DFT results

compound & case & method & remark & ΔE$_{seg}$ (bulk Mo substitutional reference, negative = exothermic segregation) [eV] \\
\hline
Re at the bcc Mo Σ5 (210)[001] symmetric tilt GB & substitutional at a Mo site 0.3 Å from the GB plane, one solute per 0.89 nm² & DFT (r2SCAN) & this method missed its lab check & -0.29 \\